SrTaCl7 (P21/m) / DFT-LDA / electron band mass 2.01 m0
Mg2Si2SbPAs2 (C2) / EV93 / theoretical band gap 1.3 eV
orthorhombic Ta6CrMo5 (Immm) / r²SCAN / bulk modulus K 238 GPa
trigonal CuAg3Au3In3 (P3m1) / PET-OMat-S (machine-learned potential) (remark: without LO-TO splitting) / highest phonon wavenumber at q = 0 (without LO–TO splitting) 173 cm⁻¹
LaAlSe2 (Cm) / MS2 / strong-absorption edge at α = 10 × 10⁴ cm⁻¹ 1.461 eV / reflectivity R(λ = 589 nm) 43.22 % / real part of the complex refractive index at 589 nm 4.021 / optical extinction coefficient at a wavelength of 589 nm 1.765 / real part of the complex refractive index at 193 nm 1.842 / optical extinction coefficient at a wavelength of 193 nm 2.285
monoclinic MoPO5 (C2/c) / SCAN0 / largest local magnetic moment (spin contribution) 0.893 μ_B
orthorhombic copper antimony ditelluride (CuSbTe2) (Cmmm) / GGA-PBEsol / average volume per atom 24 Å³ per atom
AuPd2InSn4 (P-3m1), on the lattice of AuCu2InSn4 / HSE / density of electronic states g(E) within roughly 0.2 eV on either side of the Fermi level 0.352 states/eV per atom